Within r2SCAN+rVV10, a C atom (in C2H5; bonded to 2 H and C, and to Hf of the surface) of the adsorbed product of the step GaEt3 → GaEt2* + Et* on clean (-111) face of HfO2 in the monoclinic phase (coverage 0.76 × 10¹⁴ cm⁻²) (remark: the product may have lower forms) is found to have a minimum bond distance r_min(C–H) of 1.09 Å, a largest bond length d(C–H) of 1.10 Å, a d(C–C) of 1.53 Å, a C(adsorbate)-Hf(surface) bond distance of 2.26 Å and a height along the surface normal, measured from the adsorbate-free slab's topmost heavy atom of 1.4 Å.